Crystal; Symmetry; Theory; Result
Sc3Ir2PdAl3; P-62m; r²SCAN; "Al 3p orbital occupancy per atom 2.3; barycentre of the filled part of the Al 3p band referenced to the Fermi energy -3.27 eV"
MgZr2Ga; P4/mmm; r²SCAN; "σ_abs/V for a small spherical nanoparticle in water at λ = 400–700 nm 16 μm²/μm³; σ_abs/V for a small spherical nanoparticle in water at λ = 700–1350 nm 6.6 μm²/μm³"
K₃DySi₂O₇; #193; r²SCAN; "mean Bader charge on potassium atoms 0.85 e; mean Bader charge on dysprosium atoms 2.26 e; mean Bader charge on silicon atoms 3.31 e; mean Bader charge on oxygen atoms -1.63 e"
plutonium (Pu); #194; r²SCAN; DOS at the Fermi level (SOC included) 2.37 per eV per atom